Simulation summary

amorphous oxide with a metal composition of In:Ga:Zn = 3:2:1, In atom (bonded to 6 O; 2.71 Å from the defect) at an O vacancy holding two H (charge +2; as one H on metal and a hydroxyl; the missing O was bonded to 2 In and 1 Zn; nearest metals In at 1.9 Å, Zn at 2.3 Å, In at 2.6 Å, Ga at 2.9 Å and Ga at 3.3 Å); r²SCAN (remark: not checked against measurements; a learned potential made the glass; without the cell's charged background, about 0.2 eV higher per unit of positive charge; with the core hole its sign may differ); initial-state chemical shift of the In 1s binding energy from its mean in the defect-free film: -0.28 eV; initial-state chemical shift of the In 1s XPS binding energy from the same atom's defect-free value: 0.51 eV
dissociation of adsorbed BHCl into adsorbed BH and Cl on W(110); rev-vdW-DF2; stretched B-Cl bond length in the TS geometry (bond breaking): 2.19 Å; magnitude of the imaginary frequency at the transition state in the rigid-slab approximation: 204 1/cm; net Bader charge of the adsorbate at the transition state: -0.98 e; ΔE$_{ZPE}$‡ for the forward reaction: -0.03 eV
atomic O adsorbed on Ru(0001) precovered with 7.5 O per nm², 1.59 nm² cell; rev-vdW-DF2 (remark: this method missed its lab check on clean surfaces; the clean surface's cell may differ in width); adsorption energy difference from the bare surface (positive if weaker): 0.73 eV
Rh(111)-supported Ir3 cluster, unreacted with the surface; RPBE (remark: the same calculation in r2SCAN+rVV10 missed its lab check); energy of the heaped or upright form less the flat-lying form: 0.94 eV